Relaxed structures from a DFT study of a regular N atom near the interface of Si4O5N2 on Si(001)

They can include metastable forms and reference structures, such as a clean host or a free molecule. Learned potentials proposed many of the starting structures, and made any amorphous part.

A reaction's end (H7N22O54Si154, charge +1), relaxed in HSE06:
237
Lattice="11.5491 0 0 0 11.5491 0 -0.5436 -0.5228 28.8671" pbc="T T T"
O 10.918 7.28 0.161
O 0.396 11.379 0.32
O 3.308 11.423 0.337
Si 10.3 11.424 0.519
Si 9.307 3.834 0.576
O 5.006 5.981 0.578
Si 4.527 7.534 0.637
Si 4.95 11.229 0.634
Si 2.113 3.615 0.751
Si 5.267 3.251 0.897
Si 9.479 7.456 1.001
Si 2.242 7.635 1.017
Si 1.842 11.386 1.135
Si 9.564 1.789 1.831
O 5.537 8.026 1.817
Si 5.415 5.258 2.041
Si 9.56 9.582 1.969
Si 1.798 5.592 2.07
Si 5.509 1.41 2.179
Si 9.374 5.521 2.219
Si 1.821 1.842 2.285
Si 5.525 9.616 2.285
Si 1.816 9.456 2.394
Si 7.604 1.71 3.294
Si 11.332 1.863 3.449
Si 7.377 5.593 3.401
Si 11.383 5.557 3.445
Si 7.613 9.636 3.384
Si 11.335 9.465 3.527
Si 3.64 5.564 3.551
Si 3.704 1.726 3.653
Si 3.691 9.557 3.747
Si 7.487 3.649 4.741
Si 7.49 7.597 4.701
Si 7.58 -0.088 4.828
Si 11.355 7.503 4.82
Si 11.357 11.446 4.805
Si 3.697 3.681 4.943
Si 11.371 3.709 4.883
Si 3.694 7.519 4.901
Si 3.643 11.439 5.062
Si 9.4 7.527 6.136
Si 5.645 3.674 6.232
Si 9.402 3.705 6.175
Si 1.727 7.531 6.202
Si 5.643 7.556 6.196
Si 5.658 11.424 6.231
Si 9.47 11.435 6.207
Si 1.739 3.681 6.255
Si 1.667 11.432 6.263
Si 9.414 5.632 7.549
Si 1.705 9.473 7.545
Si 9.439 9.47 7.516
Si 1.721 1.776 7.623
Si 5.625 1.765 7.603
Si 9.446 1.791 7.575
Si 1.742 5.628 7.592
Si 5.647 5.629 7.564
Si 5.617 9.482 7.561
Si 3.677 1.753 8.927
Si 3.696 5.635 8.924
Si 11.349 5.632 8.933
Si 3.646 9.495 8.876
Si 7.536 9.49 8.917
Si 11.352 9.483 8.909
Si 7.534 1.759 8.952
Si 11.358 1.777 8.962
Si 7.531 5.634 8.959
Si -0.179 -0.162 10.314
Si 3.658 -0.168 10.288
Si 7.523 -0.16 10.325
Si -0.178 3.695 10.296
Si 3.683 3.678 10.263
Si 7.52 3.684 10.279
Si -0.176 7.587 10.277
Si 3.658 7.599 10.259
Si 7.529 7.586 10.288
Si 9.435 3.646 11.618
Si 1.769 3.661 11.635
Si 5.596 3.685 11.629
Si 9.461 7.611 11.632
Si 5.58 7.665 11.612
Si 1.76 -0.17 11.688
Si 5.564 -0.16 11.664
Si 9.454 -0.153 11.686
Si 1.745 7.563 11.657
Si 9.481 5.617 12.839
Si 5.534 5.696 12.841
Si 5.563 1.76 13.015
Si 1.755 5.59 12.96
Si 1.745 1.759 13.057
Si 9.442 1.764 13.055
Si 1.801 9.465 13.081
Si 5.614 9.525 13.113
Si 9.447 9.497 13.078
Si 7.512 5.777 14.031
Si -0.214 5.443 14.245
Si 3.695 5.673 14.303
Si -0.184 1.715 14.437
Si 7.479 1.726 14.378
Si 3.673 1.814 14.432
Si -0.154 9.424 14.4
Si 3.711 9.459 14.526
Si 7.554 9.628 14.516
Si 7.329 3.864 15.277
Si -0.126 7.365 15.526
Si 7.527 7.544 15.58
Si 3.612 3.81 15.739
Si -0.186 -0.228 15.805
Si 3.732 -0.098 15.811
Si -0.265 3.621 15.827
Si 3.738 7.469 15.864
Si 7.618 -0.01 16.055
Si 9.064 3.862 16.742
Si 5.623 4.446 16.789
Si 9.481 7.077 16.766
Si 5.783 6.796 16.943
Si 1.69 6.875 16.917
Si 1.746 0.195 17.015
H 1.729 1.695 17.009
Si 1.703 4.374 17.053
Si 5.573 -0.036 17.309
N 9.287 5.427 17.412
Si 9.678 -0.033 17.473
O 8.296 2.756 17.761
O 1.391 7.832 18.224
O 5.354 10.122 18.209
O 6.038 3.948 18.332
N 5.645 1.349 18.423
N 9.754 7.637 18.402
O 9.466 10.236 18.446
O 10.237 1.115 18.537
O 1.974 3.717 18.541
O 6.288 6.977 18.499
Si 6.899 2.598 18.595
Si 9.693 6.015 18.944
Si 1.844 -0.044 19.35
Si 9.381 8.942 19.408
O 11.121 5.456 19.464
N 3.557 -0.094 19.613
O 3.418 8.675 19.568
Si 4.424 9.95 19.552
Si 1.813 8.375 19.678
Si 4.538 1.328 19.782
N 1.044 1.494 19.943
Si 7.137 7.072 19.878
Si 10.869 1.319 20.035
Si 1.917 3.047 20.018
N 7.797 8.673 20.013
N 1.19 9.993 20.038
O 7.407 2.312 20.096
N 8.483 5.937 20.127
N 3.478 2.531 20.562
O 1.355 7.11 20.676
O 10.375 9.028 20.741
O 7.555 -0.301 20.831
Si 0.444 5.713 20.81
O 5.408 9.716 20.811
O 10.618 -0.009 20.909
O 10.151 2.486 20.91
H 6.143 6.847 20.932
O 1.323 4.306 20.963
Si 7.009 9.746 21.069
Si 7.045 1.191 21.229
Si -0.097 10.188 21.161
N 5.365 1.173 21.334
Si 9.015 5.65 21.726
N 10.751 5.882 22.031
H 2.897 0.532 22.087
Si 3.876 1.621 22.054
O 8.642 4.16 22.223
Si 9.252 2.67 22.267
O 7.984 1.668 22.455
O 8.093 6.679 22.576
O 7.3 9.258 22.602
O 0.544 10.353 22.658
Si 7.219 7.809 23.312
O 5.634 7.413 23.376
O 3.956 2.043 23.638
O 10.156 2.446 23.582
H 1.336 4.835 23.694
Si 10.952 6.168 23.716
O 10.787 7.749 24.083
Si 1.001 10.879 24.14
H 7.053 4.408 24.348
N 0.85 5.463 24.318
O 2.507 -0.068 24.359
O 3.224 8.079 24.351
O 9.649 5.541 24.472
O 0.049 0.54 24.609
Si 4.708 7.515 24.693
Si 3.59 1.021 24.879
Si 10.493 1.659 24.942
N 7.822 7.754 24.92
N 0.878 9.482 25.122
N 7.113 4.959 25.192
Si 8.386 6.102 25.315
Si 10.905 8.756 25.35
O 4.905 0.255 25.422
O 4.609 6.037 25.402
Si 2.192 8.5 25.548
O 9.786 9.908 25.467
O 9.224 0.921 25.627
N 5.374 8.63 25.822
O 11.046 2.75 25.996
Si 1.329 5.563 25.964
Si 7.056 8.839 26.033
N 7.273 10.561 26.039
O 3.056 1.952 26.115
Si 5.751 5.176 26.191
O 1.814 7.076 26.233
Si 8.904 11.019 26.265
O 2.469 4.488 26.433
Si 5.922 -0.089 26.654
O 10.898 7.912 26.725
O 2.952 9.379 26.661
N 5.096 3.702 26.83
Si 3.428 3.306 26.925
N 8.867 6.175 26.942
N -0.01 5.253 27.001
Si 4.448 9.099 27.171
O 6.442 1.305 27.302
Si -0.405 3.615 27.344
Si 10.455 6.517 27.423
O 6.3 6.027 27.466
O 7.441 8.388 27.552
Si 6.081 2.755 27.943
N 5.088 10.536 27.887
O 9.217 11.018 27.86
Si 7.636 6.813 27.953
O 0.724 2.89 28.25
O 4.362 7.883 28.215
O 9.873 3.566 28.302
H 2.987 1.755 28.542
O 7.425 3.431 28.504
H 1.171 7.317 28.529
N 3.165 2.755 28.712
